Simulation summary

TaSi2 (Fm-3m, #225) was studied in PBEsol, where its density equals 7.337 g/cm³, its mean distance to the nearest neighbour equals 2.593 Å, its lattice constant a equals 5.988 Å and its shortest distance from Ta to another atom equals 2.593 Å. Experiment gives TaSi2 (P6222) a density of 9.2 g/cm³. CdIn2GeO6 (P-6m2, #187) was studied in r2SCAN, where its density equals 6.456 g/cm³, its mean distance to the nearest neighbour equals 1.991 Å, its lattice constant a equals 3.495 Å, its lattice constant c equals 12.41 Å and its mean distance from the Cd site to its 5 nearest neighbours equals 2.205 Å. Within PBEsol, Sn2GeSiS8 (Cmm2, #35) is found to have a density of 3.961 g/cm³, a mean distance to the nearest neighbour of 2.349 Å, a lattice constant a of 8.288 Å, a lattice constant b of 8.326 Å, a lattice constant c of 7.225 Å and a mean distance from the S site to its first shell of neighbours of 2.438 Å. Within r2SCAN, SnCdSe2 (R-3m, #166) is found to have a density of 6.402 g/cm³, a mean distance to the nearest neighbour of 2.903 Å, a lattice constant a of 4.166 Å, a lattice constant c of 20.14 Å and a mean distance from the Cd site to its 6 nearest neighbours of 2.872 Å. GaSc2BN4 (P3m1, #156) was studied in PBEsol, where its density equals 4.106 g/cm³, its mean distance to the nearest neighbour equals 1.853 Å, its lattice constant a equals 3.188 Å, its lattice constant c equals 10.41 Å and its mean distance from the Sc site to its 4 nearest neighbours equals 2.039 Å. ordered W0.5Mo0.5Se2 (P-6m2, #187) was studied in rVV10, where its density equals 7.719 g/cm³, its mean distance to the nearest neighbour equals 2.571 Å, its lattice constant a equals 3.354 Å, its lattice constant c equals 13.15 Å and its mean distance from the Se site to its 3 nearest neighbours equals 2.571 Å. Within PBEsol, SrCl2 (I41/amd, #141) is found to have a density of 2.413 g/cm³, a mean distance to the nearest neighbour of 2.863 Å, a lattice constant a of 5.602 Å, a lattice constant c of 13.90 Å and a shortest distance from Sr to another atom of 2.863 Å. In the lab, SrCl2 (Fm-3m) shows a density of 3.05 g/cm³ (given as specific gravity). Within LDA, Mg2Co3Ni3C2 (Pmmm) is found to have a density of 6.895 g/cm³, a mean distance to the nearest neighbour of 1.999 Å, a lattice constant a of 3.710 Å, a lattice constant b of 3.758 Å and a lattice constant c of 7.350 Å. CoF2 (P42/mnm) was studied in PBEsol, where its density equals 4.697 g/cm³, its mean distance to the nearest neighbour equals 1.993 Å, its lattice constant a equals 4.652 Å, its lattice constant c equals 3.166 Å and its mean distance from the Co site to its 6 nearest neighbours equals 2.029 Å. Measurements on it find a density of 4.46 g/cm³ (298 K) and a = 4.7, c = 3.18 Å (rutile). CSi6 (R3m, #160) was studied in PBE, where its density equals 2.450 g/cm³, its mean distance to the nearest neighbour equals 2.172 Å, its lattice constant a equals 3.656 Å, its lattice constant c equals 63.42 Å and its mean distance from the C site to its 4 nearest neighbours equals 2.113 Å. Within PBEsol, PtNi3Si4 (P4/mmm, #123) is found to have a density of 8.501 g/cm³, a mean distance to the nearest neighbour of 2.461 Å, a lattice constant a of 2.797 Å, a lattice constant c of 12.07 Å and a mean distance from the Si site to its 14 nearest neighbours of 2.654 Å. Within PBEsol, PtCoB2 (P21/m, #11) is found to have a density of 12.43 g/cm³, a mean distance to the nearest neighbour of 2.014 Å, a lattice constant a of 4.080 Å, a lattice constant b of 3.180 Å, a lattice constant c of 5.718 Å and a β of the conventional cell of 96.84 °.